With GAM, we obtain for a substitutional Zr impurity (Zr_Pa) in body-centered tetragonal Pa (1 out of 32) (remark: doubtful: it includes the strain energy of another functional's geometry) a substitution energy of 0.3 eV.

Calculations on Zn substituting for Cd in Li2CdGeO4 (Pmn21) (1 in 4) with r²SCAN yield a median optical transition energy of 10.19 eV.

With PBEsol, we obtain for Cu2GeSTe2 (No. 44) a DOS near E_F (about ±0.2 eV) of 0.262 states/eV per atom, a G_VRH of 23.62 GPa, a modulus of elasticity (Hill average) of 63.10 GPa, a Hill-averaged Poisson ratio of 0.336, a polycrystalline longitudinal sound velocity of 4.056 km/s and a shear sound speed (polycrystalline) of 2.016 km/s.

Calculations on the YNiGe2(100) surface (No. 63) (6.1 Å thick) with MACE-MPA-0 (machine-learned potential) yield a surface energy of 1.2 J m⁻².

With r²SCAN, we obtain for Li2Sc2Ti3RuO12 (No. 1) a net magnetic moment μ of 0.1 μB/atom.

With HISS, we obtain for the HfZrCuSi4(001) surface (No. 63) (9.1 Å thick) a DOS near E_F (about ±0.2 eV) of 0.331 states/eV per atom.

Calculations on WNiSi (Pnma) with r²SCAN yield a DOS near E_F (about ±0.4 eV) of 0.469 states/eV per atom.

Calculations on the LaMnRuP2(100) surface (No. 119) (8.0 Å thick) with PBEsol yield an electron work function of 3.8 eV.